r²SCAN, from the Fermi surface gives GaMo2C MAX phase [P63/mmc] a mean plasma frequency of 5.26 eV.